Simulation summary

## dissociative ionization of gas-phase HfS2 by electron impact to give HfS⁺ + S + 2e⁻
PBE0-D3(BJ)//ωB97X-D3(BJ) results
remark: not checked against measurements
thermochemical threshold at 0 K: 12.18 eV

## gas-phase ion-pair process e⁻ + NiF(OH) → NiF⁺ + OH⁻ + e⁻
r²SCAN-D4//ωB97X-D3(BJ) results
remark: not checked against measurements
thermochemical threshold at 0 K: 11.90 eV

## the gas-phase dissociative ionization e⁻ + HONO → NO⁺ + OH + 2 e⁻, parent molecule: nitrous acid
ωB97M-V//ωB97X-D3(BJ) results
thermochemical threshold at 0 K: 11.41 eV

## gas-phase dissociative ionization e⁻ + Mo(NtBu)2H → Mo(NtBu)2 + H⁺ + 2 e⁻
ωB97M-V//ωB97X-D3(BJ) results
remark: not checked against measurements; a ground state's spin is unsure
thermochemical threshold at 0 K: 16.59 eV